First-principles data

Formula & System & Method & Remark & Result \\
\hline
amorphous In-Ga-O with In:Ga = 2:1 & O atom (bonded to 2 In and 2 Ga at 1.94 to 2.36 Å), quenched, defect-free, sample ID 4 & HSE06 on r2SCAN geometries & such values missed their lab check; a learned potential made the glass; the sign means little, as η is near 1 & NQCC C_Q for ¹⁷O 2.81 MHz \\
amorphous Ga-Zn-O with Ga:Zn = 1:5 & O atom (bonded to 1 Ga and 2 Zn; 3.95 Å from the defect) at interstitial H (charge +1; as a hydroxyl; nearest metals Zn at 2.4 Å, Zn at 2.4 Å, Zn at 2.5 Å, Zn at 2.6 Å and Zn at 2.8 Å) & DFT (r2SCAN) & such values missed their lab check; a learned potential made the glass; includes a lasting rearrangement of the glass & NQCC C_Q for ¹⁷O 4.43 MHz; quadrupolar asymmetry parameter η$_{Q}$ 0.51 \\